Calculated properties

crystal	symmetry	system	method	remark	result
O vacancy in the near-interface region of SiO₂ on strained Si₀.₅Ge₀.₅(001) (matched to Si)	-	2.0 Å into the amorphous SiO2 from interface 1, total charge 0, reaction: Si-Si + HF → Si-F + H-Si	RPBE	one path at one site in one model; an end point may not be fully relaxed; more than one step, with one saddle converged; the path dips below its end; the products have a lower arrangement; not checked against measurements	reverse barrier 1.49 eV
initially bare Cu₂O(111) after substitution of 0.8 O per nm², each by 2 Cl	-	1.24 nm² cell	r2SCAN+rVV10	a rebuilt layer, which a real surface needn't reach; its electronic state is in doubt	mean Bader charge (added Cl bonded to 2 Cu) -0.53 e; mean Cl-Cu bond length (added Cl bonded to 2 Cu) 2.190 Å
indium gallium oxide (amorphous, 1 In per 2 Ga)	-	O atom (bonded to 1 In and 2 Ga at 1.82 to 2.11 Å), defect-free, quenched sample 4	LAK on r2SCAN geometries	such values missed their lab check; a learned potential made the glass	quadrupole coupling C_Q of ¹⁷O 5.27 MHz
amorphous SiO2 with 4.1 OH per nm²	-	etch step (*O)SiF3 + H(g) → *OH + SiF3(g) (H• breaking the last Si-O back bond, from the O side; once the site has reacted with 2 HF), at a site with one Si that starts bonded to F at 1.56, F at 1.57, F at 1.57 and O at 1.60 Å, whose 1.60 Å bond breaks, 1.45 nm² cell	RPBE//r2SCAN+rVV10	not checked against measurements; one patch of a glass that a learned potential made; one site of one small amorphous model; the surface is metastable, as it has a lower form	adsorption energy before reaction (negative if bound) 0.09 eV; reaction energy (from the separated reactants to the separated products) 0.17 eV
NiSi	Pnma	C trapped at a vacancy of Ni	r2SCAN	not checked against measurements	log10 of the vacancies per host atom needed to trap half of the C (100 °C) -25.5; log10 of the vacancies per host atom needed to trap half of the C (400 °C) -14.1; log10 of the vacancies per host atom needed to trap half of the C (800 °C) -8.8
Al₂O₃ on In₀.₅Ga₀.₅As(001) (As-term.)	-	Al atom (bonded to 1 F at 1.74 Å, 4 O at 1.91 to 2.19 Å and 1 As at 2.66 Å; bonded to the added F; 1.2 Å into the amorphous Al2O3 from the interface) at an As dangling bond (backed by one Al, one Ga and one In) with added F (charge -1; spin moment 1 μB; 0.3 Å into the In0.5Ga0.5As from the interface) in a stack	r2SCAN ΔSCF on HSE06 geometries	atoms' shifts narrowly missed their lab check; one small model of the interface; the alloy is an ordered stand-in; the mean of any spin-split line; the passivant doesn't stay bonded at the defect; the defect has rebonded away from its first site; the frozen core made Al's shifts 12% off in test molecules	core-level Al 2p binding-energy shift (relative to the mean line inside the amorphous Al2O3 without the defect) -0.99 eV
indium gallium oxide (amorphous, 1 In per 1 Ga)	-	In atom (bonded to 5 O; 3.75 Å from the defect) at an O vacancy holding two H (charge +2; as one H on metal and a hydroxyl; the missing O was bonded to 2 In and 1 Ga; nearest metals Ga at 1.8 Å, In at 2.3 Å, In at 2.9 Å, In at 3.7 Å and Ga at 3.7 Å)	LAK on r2SCAN geometries	such values missed their lab check, which had only other elements; a learned potential made the glass	quadrupole coupling C_Q of ¹¹⁵In 138 MHz
reaction Ir(cod)(Cp)* → Ir(cod)* + (Cp)* on Ir(111) precovered with 5.6 NH per nm²	-	1.61 nm² cell, cod: 1,5-cyclooctadiene	harmonic transition-state theory on rev-vdW-DF2	this method missed its lab check on clean surfaces' barriers; the layer has a lower arrangement that the search missed; the search may have missed a lower arrangement of the layer; the saddle is mainly another motion than the bond's breaking; may be too fast, as any rise to the separated fragments isn't counted	log10 of the forward rate constant in s⁻¹ (200 °C) -4.4; log10 of the forward rate constant in s⁻¹ (300 °C) -1.4; log10 of the forward rate constant in s⁻¹ (400 °C) 0.8; log10 of the reaction probability per collision from the gas (300 °C, if the layer doesn't block it) -10.7
SiO2 on 4H-SiC(1-100)	-	Si atom (bonded to 3 C at 1.84 to 1.88 Å; 2.1 Å from the defect's centre; 1.7 Å into the 4H-SiC from the interface) at a C vacancy (charge +2; 3.7 Å into the 4H-SiC from the interface) in a stack	HSE06	one small model of the interface	intrinsic-atomic-orbital (IAO) charge of Si (ground state) 0.96 e
CuAu-I ordered InGaAs₂	-	S–H defect pair (S_As–Hᵢ), In and Ga in alternate (001) planes (the real alloy is mostly random), charge 0, atom: In with 1 S at 2.57 Å and 3 As at 2.61 to 2.63 Å, 2.6 Å from the defect	r2SCAN	-	Bader charge of In (ground state) 0.81 e; change in the Bader charge of In (from the perfect crystal) 0.10 e
intermediate of the gas-phase ligand exchange Ir(EtCp)(cod) + AlCl3 → Ir(cod)Cl + Al(EtCp)Cl2	-	singlet, with both the old and the new bonds; cod: 1,5-cyclooctadiene	PBE0-D3(BJ)//ωB97X-D3(BJ)	not checked against measurements	enthalpy at 298 K relative to the separated reactants -34.2 kJ/mol
RuTi (100) surface	No. 221	15.3 Å slab, relaxed in the 1×1 cell, cut between atomic planes 1.53 Å apart, with Ti outermost on one side and Ru on the other, on the side cut with Ti outermost, for the outermost Ti atom	r2SCAN	r2SCAN probably overstates the clean faces' magnetism	outward displacement from the bulk site -0.05 Å; lateral displacement from the bulk site 0.00 Å; Bader charge 1.00 e; shortest Ti-Ru distance 2.591 Å; atomic magnetic moment 0.63 μB
wurtzite GaN	-	In–F defect pair (In_Ga–Fᵢ), charge -1	r2SCAN	such values missed their lab check	initial-state N 1s binding-energy shift from the perfect crystal (mean over 2 atoms 1.9 Å from the defect's centre) -0.90 eV; initial-state N 1s binding-energy shift from the perfect crystal (one atom 2.6 Å from the defect's centre) -0.72 eV; initial-state N 1s binding-energy shift from the perfect crystal (one atom 2.9 Å from the defect's centre, the lower in value of 2 sorts there) -0.66 eV; initial-state N 1s binding-energy shift from the perfect crystal (one atom 2.9 Å from the defect's centre, the higher in value of 2 sorts there) -0.45 eV; initial-state N 1s binding-energy shift from the perfect crystal (one atom 3.1 Å from the defect's centre) -0.44 eV; initial-state N 1s binding-energy shift from the perfect crystal (mean over 2 atoms 3.5 Å from the defect's centre) -0.75 eV
reaction Ti(N(CH3)2)3(Cp)* → Ti(N(CH3)2)2(Cp)* + N(CH3)2* on Si-terminated C54-TiSi2(111) precovered with 17.6 Ti per nm²	-	1.82 nm² cell	RPBE//rev-vdW-DF2	the program warned about an electronic state; an adsorbed state may be short-lived; the surface itself rearranges	activation barrier from the adsorbed reactant 0.71 eV
monoclinic HfO2	P21/c	Al on Hf's site next to W on Hf's site, charge -2, spin 3/2, about C1 symmetry, nucleus: Al with 6 O at 1.86 to 2.18 Å, part of the defect, 3.79 Å from the atom with the most spin	DD-PBE0 on HSE06 geometries	-	quadrupole coupling eQVzz/h of ²⁷Al 3.52 MHz; net spin on the atom (in its Voronoi cell) 0.004 electrons
pristine AlN (101̄0) facet	-	C atom (bonded to 3 H and N; one of 2 alike) of intact adsorbed SiH3(NMe2), coverage 1.08 per nm²	r2SCAN ΔSCF on r2SCAN+rVV10 geometries	its lab check passed, but had no case like this; at best metastable, as a reacted form is lower	core-level C 1s binding energy (from the vacuum level of the adsorbate-free surface, calibrated to one measured line) 290.33 eV
Hf₂Si₂O₅N₂ with an amorphous structure	-	reaction Hf-N + H2 → Hf-H + H-N of one molecule with one Hf-N bond, at one 2.05 Å bond picked for a low transition state, with the attacked Hf bonded to 4 O and 1 N, and the leaving N to 1 Si and 2 Hf at angles of 99° and 122° to the bond, in the product	r2SCAN+rVV10	a learned potential made the glass; other bonds change too; the attacked bond doesn't fully break	Bader charge of the attacked Hf 2.56 e; Bader charge of the leaving N -1.81 e; Bader charge of the molecule's attacking H -0.53 e; Bader charge of the transferred H 0.41 e
Zn₂SnO₄ (P₄₁₂₂):Ge_Zn 6.25%, 1.5×10²¹ cm⁻³	-	periodic array of neutral dopants, site beside 4 O, at the undoped r2SCAN lattice, site symmetry 2, no spin-orbit coupling	LAK on r2SCAN geometries	not checked against measurements; another form is close in energy, and other methods may prefer it; one dopant per cell can't show mixed charge states	number of free carriers per dopant in the host's bands 0.00
H_i in a-In-Si-Zn-O (In:Si:Zn = 3:1:2)	-	-	HISS	a learned potential made the glass; not checked against measurements; in r2SCAN it would probably ionise first at some sites; a larger cell would probably lower r2SCAN's barrier at some sites	standard deviation over sites of the lowest single-hop barrier (charge -1, from H on metal to a hydroxyl) 0.45 eV
gaseous mmp	-	name: 1-methoxy-2-methyl-2-propoxyl radical	G0W0@ωB97X-D3(BJ)//ωB97X-D3(BJ)	not checked against measurements	binding energy of occupied level 13 (counted from the highest, with levels of like energy grouped) 14.1 eV; binding energy of occupied level 14 (counted from the highest, with levels of like energy grouped) 14.8 eV; binding energy of occupied level 15 (counted from the highest, with levels of like energy grouped) 15.0 eV; binding energy of occupied level 16 (counted from the highest, with levels of like energy grouped) 15.0 eV; binding energy of occupied level 17 (counted from the highest, with levels of like energy grouped) 15.5 eV; binding energy of occupied level 18 (counted from the highest, with levels of like energy grouped) 16.3 eV
tetragonal GeO₂	-	Li-for-Ge substitution (Li_Ge)	HSE06	a further charge may be stable	highest stable charge 1 e; lowest stable charge -3 e
ZB InP	-	Se–vacancy defect pair (Se_P–Va_In), charge -1, spin 1/2, about Cs symmetry, nucleus: Se with 3 In at 2.64 to 2.66 Å, part of the defect, 4.17 Å from the atom with the most spin	PBEsol on HSE06 geometries	-	net spin on the atom (in its Voronoi cell) 0.005 electrons
HfF₄(1̄11)	-	reaction Hf* + 4 F* + 3 SiCl4(g) → Hf vacancy + HfFCl3(g) + 3 SiFCl3(g) at a top Hf atom (originally bonded to 6 F), 1.78 nm² cell	HSE06-D3(BJ)//r2SCAN+rVV10	r2SCAN+rVV10 missed its lab check on which materials etch	overall reaction energy per atom removed 1.86 eV
uncovered (110) face of molybdenum	-	band of the C-O stretch of O bonded to C and two Mo (the highest in wavenumber of 3 such; one mode per cell) at the reacting site after the step Ru(dmbd)(CO)3 → Ru(dmbd)(CO)2* + CO* (dmbd = 2,3-dimethylbutadiene), 1.1 nm² cell	rev-vdW-DF2	such values missed their lab check in r2SCAN+rVV10; the product may have lower forms	harmonic wavenumber 1309 cm-1
gaseous GeOI	-	name: iodooxogermanium	binary-encounter-Bethe (BEB) theory on G0W0 levels//ωB97X-D3(BJ)	not checked against measurements	electron energy at the peak of the ionization cross section 64 eV
2H-stacked MoSe₂ (P63/mmc) in which antimony substitutes for 2.08% of the selenium atoms (impurity density 6.7×10²⁰ cm⁻³)	-	bulk layered crystal, periodic array of neutral dopants, at the undoped r2SCAN+rVV10 lattice, no spin-orbit coupling	HSE06 on r2SCAN+rVV10 geometries	this method missed its lab check	optical effective mass along c (undoped host with as many holes in rigid bands) 1.23 m_e; optical effective mass perpendicular to c (undoped host with as many holes in rigid bands) 0.806 m_e
gallium zinc oxide (amorphous, 1 Ga per 5 Zn)	-	O atom (bonded to 4 Zn at 1.95 to 2.08 Å) (the lower in coupling of 2 such), defect-free, quenched sample 4	LAK on r2SCAN geometries	such values missed their lab check; a learned potential made the glass	quadrupole coupling C_Q of ¹⁷O -1.42 MHz
Hf₀.₅Zr₀.₅O₂ (polar orthorhombic, No. 29) doped with Y and W on 6.25% and 3.12% of the cation sites respectively	-	stress-free, one quasi-random Zr15Hf14Y2WO64 cell, uniform polarization reversal with oxygen crossing the cation planes, through Pbcm	r2SCAN+rVV10	this method missed its lab check; real films switch at far lower fields	intrinsic coercive field from the path's steepest slope (forward) 15.9 MV/cm; intrinsic coercive field from the path's steepest slope (backward) 15.7 MV/cm
clean Ru(0001) single-crystal surface	-	ordered monolayer of the carboxylic acid C7HF5O2 (R-COOH → RCOO* + ½ H2, R = pentafluorophenyl), 3.97 molecules per nm², 2 per cell	BEEF-vdW on rev-vdW-DF2 geometries	not checked against measurements	reaction energy per molecule (from the uncoated surface and the gas, negative if favourable) -1.55 eV; work function of the uncoated surface 5.23 eV
substitutional Bi on the Ru site in amorphous Ru₅₀Ta₅₀	-	mean over sites	r2SCAN	not checked against measurements; a learned potential made the glass; some hops differ from the host atom's; only 1 site gave a value; sites were chosen for an easy hop of the host's atom	binding energy to a neighbouring Ru vacancy (positive if they attract) 0.48 eV
t-phase HfO₂ (space group P42/nmc) with 6.25 cation% La and 6.25 cation% P	-	stress-free, one quasi-random Hf28La2P2O64 cell	LDA	the same calculation in r2SCAN+rVV10 missed its lab check; the tetragonal cell is distorted, and is tetragonal only on average; the cell is held, and may deform if free; functionals disagree widely	mean static permittivity (at fixed strain) 43.6; lowest principal static permittivity (at fixed strain) 24.8; middle principal static permittivity (at fixed strain) 44.7; highest principal static permittivity (at fixed strain) 61.2
amorphous oxide with a metal composition of In:Ga:Zn = 1:4:1	-	O atom (bonded to 2 In, 1 Ga and 1 Zn; 3.54 Å from the defect) at an O vacancy (charge +2; the missing O was bonded to 3 Ga; nearest metals Ga at 2.4 Å, Ga at 2.7 Å, Ga at 2.9 Å, Ga at 3.3 Å and Ga at 3.5 Å)	LAK on r2SCAN geometries	such values missed their lab check; a learned potential made the glass; the sign means little, as η is near 1	quadrupole coupling C_Q of ¹⁷O -1.90 MHz